DFT results

1. orthorhombic ordered Zr2.5Ti2.5Ge3 in Amm2, neutral missing Zr atom (next to 5 Ge, 5 Ti and 5 Zr), 32-atom cell, from the pure elements: LDA (remark: doubtful: it includes the strain energy of another functional's geometry) defect formation energy 3.82 eV